Computed values

SOGGA run on SnZnSeTe, neutral Se vacancy in a sheet, 36-atom cell (remark: doubtful) finished: work function Φ = 4.55 eV
DFT-HSE06 run on SrAg2In5 intermetallic, (010)-oriented slab, approximately 12 Å thick, indexed in the ordered unit cell, with Tl on the outermost In sites finished: calculated band gap = 0.00 eV
DFT-PBEsol run on hafnium tantalum carbide (HfTa2C2) (space group #71), V_Ta^0 defect, supercell of 35 atoms finished: density of states within about 0.4 eV of the Fermi energy = 0.351 states/eV per atom
DFT-PBEsol run on Mg3Se2Te (space group Cc) finished: atomic volume = 28.4 Å3/atom
DFT-HSE06 run on L12 Ir3Ta (space group #221), Cu_Ir defect, site fraction 1/24 finished: density of states within about 0.4 eV of the Fermi energy = 0.265 states/eV per atom
r²SCAN+SOC run on Zr4Au3In intermetallic (space group #123), Au_i^0 defect, supercell of 32 atoms finished: density of states within about 0.4 eV of the Fermi energy = 0.845 states/eV per atom
BEEF-vdW run on γ-Ba4O9Ta2 (space group #176), Ag_Ta defect, site fraction 1/4 finished: energy of substitution = 12.29 eV
DFT-PBEsol run on niobium chromium tin germanide (NbCr6Sn5Ge) (space group #187) finished: density of states within about 0.4 eV of the Fermi energy = 1.185 states/eV per atom
DFT-HSE06 run on Al3GaP2Sb2 (space group #8) finished: average nearest-neighbor distance around P (CN = 4) = 2.443 Å
DFT (LDA) run on zirconium niobium antimonide (ZrNbSb) (space group #62) (remark: doubtful: it includes the strain energy of another functional's geometry) finished: E_f = -0.56 eV/atom
B3LYP run on bismuth niobium oxide (BiNbO4) (space group #88), V_Nb^0 defect, supercell of 24 atoms (remark: doubtful: a hybrid seldom loses a moment, so this one has probably kept a false state from its start) finished: calculated largest eigenvalue gap in the neighborhood of the Fermi level = 1.363 eV, calculated energy gap between occupied and unoccupied states = 0.000 eV, total spin moment per cell = 0.000 Bohr magnetons, max. atomic spin moment m_s = 0.000 Bohr magnetons; vs observed: undoped BiNbO4 (phase not stated): band gap = 3.5 eV
HSE12s run on Mg2Pd4AuBi intermetallic (space group #166), (11-20) slab, 11.3 Å thick layer finished: work function Φ = 4.32 eV